Simulation summary

DFT (PBE) predicts that silicon replacing boron (Si_B) (site 2 of 4) in B2AlN3 [P3m1] (6.25% Si) (remark: doubtful) has a net spin magnetic moment per cell of 0.130 μB and a maximum atom-resolved spin moment of 0.018 μB.